DFT results

crystal	symmetry	case	experimental value	functional	remark	conduction band minimum below the vacuum level [eV]
Rb2ReI6	Fm-3m	(111) surface, 6.5 Å film	-	HSE06 hybrid DFT	not the ground state	3.9
Cs2Pb2STe2	C2/m	(010) surface, 13.1 Å film	-	GAM	-	2.2
cesium lead bromide(100) surface	Cmcm, #63	4.5 Å thin film	-	HISS+SOC	-	3.2
Cd1 Hg1 Mg1 S3	-	slab cut parallel to the (010) plane, ~8 Å thick ({100} of the parent tetragonal lattice), outermost S replaced by Te	-	WC	-	3.8
strontium zirconate(001) surface	C2/c, #15	11.1 Å thin film	-	HLE16	-	2.1
BaYCuSe3	P21/m	(010) surface, 6.1 Å film	-	vdW-DF-C09	-	3.1
Cu1 Ir1 S2	-	slab cut parallel to the (11-20) plane, around 14 Å in thickness, indices relative to the ordered structure's axes	-	DFT (PBEsol)	-	5.0
alumina(110) surface	C2/c, #15	9.3 Å thin film	Al2O3 (phase not stated): electron affinity 1.92 eV	sX-LDA	-	4.0
Ac2 Cs1 F7(100) surface	Cmmm, #65	3.9 Å thin film	-	DFT (PBEsol)	-	2.2
Cd6S2Se3Te	P31m	(10-10) surface, 12.9 Å film	-	HSE12s	-	4.0
Hg1 I4 Sn1 Tl2(010) surface	C2/m, #12	4.6 Å thin film	-	HSE12s	-	3.0
barium stannate(11-20) surface	R-3, #148	5.7 Å thin film	BaSnO3 (Pm-3m): electron affinity 3.91 eV	r²SCAN+D3(BJ)	-	2.6